* B-doped Si (Fd-3m, 3.9×10²⁰ cm⁻³, 0.781 at.% substitutional B), non-SOC calculation, ordered array of neutral impurities, host at its undoped r2SCAN lattice constants: TASK on r2SCAN geometries (remark: not checked against measurements) number of free holes per dopant 1
* GaN (P63mc) at a doping level of 2.7×10²¹ cm⁻³ (6.25% substitution of Ga by Mg), non-SOC calculation, ordered array of neutral impurities, host at its undoped r2SCAN lattice constants: LAK on r2SCAN geometries (remark: not checked against measurements) number of free holes per dopant 1
* heavily boron-doped germanium (Fd-3m, 3.12% of sites substituted, 1.4×10²¹ cm⁻³), periodic dopants in charge state q = 0, undoped lattice parameters from r2SCAN, w/o SOC, CB edge taken as E$_{c}$(L): HSE06 on r2SCAN geometries (remark: not checked against measurements) number of free holes per dopant 1
* 2H-MoS2 (P63/mmc) with P on 2.08% of the S sites (7.7×10²⁰ cm⁻³), bulk layered crystal, periodic array of neutral dopants, at the undoped r2SCAN+rVV10 lattice, no spin-orbit coupling: HSE06 on r2SCAN+rVV10 geometries (remark: not checked against measurements) number of free holes per dopant 1, calculated band gap of the undoped host 1.489 eV
* InP (space group F-43m) doped with 7.3×10²⁰ cm⁻³ Mg occupying 3.7% of the In sublattice, periodic dopant array, charge state q = 0, cell fixed to the undoped r2SCAN+rVV10 lattice, no SOC: DFT-r2SCAN (remark: not checked against measurements) number of free holes per dopant 1
* GaAs (space group F-43m) doped with 3.4×10²⁰ cm⁻³ Zn occupying 1.56% of the Ga sublattice, non-SOC calculation, ordered array of neutral impurities, host at its undoped r2SCAN lattice constants: LAK on r2SCAN geometries (remark: not checked against measurements) number of free holes per dopant 1
* Si$_{3}$Ge in the P-4m2 structure with 3.12% substitution of Ge by Al (3.8×10²⁰ cm⁻³), non-SOC calculation, ordered alloy host at its undoped r2SCAN lattice constants, periodic neutral impurity array: TASK on r2SCAN geometries (remark: not checked against measurements) number of free holes per dopant 1
* SiGe (space group F-43m) doped with 8.7×10²⁰ cm⁻³ Ga occupying 3.7% of the Si sublattice, non-SOC calculation, ordered alloy host at its undoped r2SCAN lattice constants, periodic neutral impurity array: HSE06 on r2SCAN geometries (remark: not checked against measurements) number of free holes per dopant 1, calculated band gap of the undoped host 1.100 eV